Simulation summary

We ran HSE06 on a Si atom (bonded to 4 O at 1.60 to 1.68 Å; 2.6 Å into the amorphous SiO2 from the SiO2/HfO2 interface nearest the channel's lower face) in a stack of HfO2/SiO2 bilayer on (001)-oriented Si0.5Ge0.5 epitaxially strained to the Si lattice (remark: one small model of the interface; the alloy is an ordered stand-in) and found that its q_IAO(Si) in the ground state is 1.83 e.
When the homogeneous gas-phase silylation step Ga(CH3)3 + SiHCl3 → Ga(SiCl3)(CH3)2 + CH4 is calculated with r²SCAN-D4//ωB97X-D3(BJ) (remark: not checked against measurements), the heat of reaction ΔH at 298 K is -41.3 kJ mol⁻¹.
When a H dopant on a N site in c-BN (q = -2, H displaced from the lattice site on relaxation, similar to a vacancy–interstitial complex, without phonon–carrier scattering) is calculated with HSE06 (partly with r²SCAN force constants) + T-matrix and Boltzmann transport (remark: the same calculation in r2SCAN missed its lab check on dopants that give free carriers; the defect's scattering is probably a little low; from a small supercell, whose images affect the defect strongly), the 300 K lattice thermal conductivity at a defect density of 1E17 cm-3 is 903 W/m-K, the lattice thermal conductivity κ_L (300 K, 1e18 defects/cm³) is 884 W/m-K, the phonon thermal conductivity at 300 K and a defect density of 1 × 10¹⁹ cm⁻³ is 747 W/m-K, the κ_latt(300 K) at a defect concentration of 1×10²⁰ cm⁻³ is 381 W/m-K and the lattice thermal conductivity κ_L (300 K, 1e21 defects/cm³) is 127 W/m-K.
We ran RPBE//r²SCAN+rVV10 on the reaction N(surface) + H2O(g) + 1/2 H2(g) → O(surface) + NH3(g) on initially bare TiN(100), after replacing 5.6 N per nm² by O (0.71 nm² cell) (remark: not checked against measurements) and found that its mean ΔE_rxn from zero up to this coverage is -0.39 eV and its coverage-averaged reaction energy, 2.8 nm⁻² → this coverage is -0.30 eV.
We ran r²SCAN on an In atom (bonded to 6 O at 2.11 to 2.53 Å) in am-In2O3 (defect-free quenched configuration #4) (remark: such values missed their lab check, which had only other elements; a learned potential made the glass) and found that its C_Q (e²qQ/h) of ¹¹⁵In is 251 MHz and its asymmetry parameter η of the electric field gradient tensor is 0.09.
We ran ωB97M-V//ωB97X-D3(BJ) on the PH2⁻ + F dissociation channel of isolated PH2F⁻ (remark: not checked against measurements; the ion is at best metastable) and found that its energy of dissociation at 0 K is 3.10 eV.
When H loss from Ta(NH3)I5* to give Ta(NH2)I5* and H* on the N-terminated (10-11) facet of epsilon-TaN is calculated with r²SCAN+rVV10//rev-vdW-DF2 (remark: this method puts whole depositions too far uphill), the reaction energy at infinite separation of the adsorbed species is -0.97 eV.
When H2S/r-GeO2(110) (clean) (coverage 0.93 per nm², reacted: split into SH (on Ge) and H (on O), 1 S-H bond opened) is calculated with r²SCAN+rVV10, the net Bader charge of the original adsorbate species is 0.24 e and the change in vacuum level on adsorption is -0.38 eV.
When an N dangling bond (backed by two Si) near the interface of Si3N4 on the polar faces of Al0.25Ga0.75N (Si3N4/Al0.25Ga0.75N interface #2 (N-polar, (000-1)), 3.4 Å on the amorphous Si3N4 side) is calculated with TASK (remark: one site in one model; the same calculation in HSE06 missed its lab check), the 0/-1 trap level above the Al0.25Ga0.75N valence band edge is 1.62 eV.
We ran GGA-PBEsol on a random distribution of P on the Al sublattice of Al [Fm-3m, #225] (concentration of 12.0 per 100 host sites) and found that its typical spacing from one phosphorus atom to the closest other phosphorus atom is 3.31 Å, its typical nearest-neighbor distance from P to Al is 2.51 Å and its typical spacing from one aluminum atom to the closest other aluminum atom is 2.77 Å.
When CHCHN adsorbed on Al/Ni-terminated NiAl(110) is calculated with rev-vdW-DF2, the d(C_ads–Ni_surf), shortest is 1.99 Å, the d(C_ads–Al_surf), shortest is 2.28 Å, the d(N_ads–Al_surf), shortest is 1.91 Å, the d(N_ads–Ni_surf), shortest is 2.07 Å, the longest C-H bond length in the adsorbate is 1.11 Å and the intramolecular C–C bond length of the adsorbed species is 1.43 Å.
When the dissociation of SiH2N(C(CH3)(NCH3))(CH3)* into SiHN(C(CH3)(NCH3))(CH3)* and H* on Co/Si-terminated CoSi(100) is calculated with rev-vdW-DF2 (remark: not checked against measurements), the reaction energy at infinite separation of the adsorbed species is 0.32 eV.
We ran HSE06 on F on O's site in ceria (CeO2) [Fm-3m] (remark: r2SCAN misplaces the host's 4f levels; the host's gap may be too narrow; this method missed its lab check) and found that its donor level (0/+1) above E_v is 2.99 eV and its donor level (0/+1) below E_c is 0.64 eV.
When the gas-phase dissociation ReO2(OMe)⁺ → ReO(OMe)⁺ + O is calculated with ωB97M-V//ωB97X-D3(BJ) (remark: not checked against measurements), the energy of dissociation at 0 K is 5.80 eV.
When the reaction [C8H18O3P]* + Mo(CO)6 → [C8H18O3P]Mo(CO)5* + CO at a full inhibitor layer of octylphosphonic acid (bound by OctPO3H2 → PC8H18O3* + ½ H2; 5.4 per nm²), less one molecule per cell, on bare tungsten(110) (A = 1.48 nm² per cell) is calculated with rev-vdW-DF2//r²SCAN+rVV10 (remark: not checked against measurements; from a constrained structure, not a true saddle; the reference layer relaxed to a lower form), the E_TS relative to the separated reactants is 4.94 eV and the barrier height measured from the adsorbed state is 5.36 eV.
We ran r²SCAN + SOC + Boltzmann transport with a constant mean free path on Pt3Ge [I4/mcm, #140] (r2SCAN lattice parameters and atomic positions) (remark: not checked against measurements; the lattice has imaginary phonons at 295 K in one or more functionals) and found that its transverse ordinary magnetoresistance Δρ/ρ_0 (three-axis mean, B × mean free path = 100 T·nm) is 4.2 %, its transverse ordinary magnetoresistance Δρ/ρ_0 (three-axis mean, B × mean free path = 1000 T·nm) is 160 %, its orbital Δρ_∥/ρ_0 averaged over three axes at Bℓ = 100 T·nm is 0.63 % and its orbital Δρ_∥/ρ_0 averaged over three axes at Bℓ = 1000 T·nm is 10 %.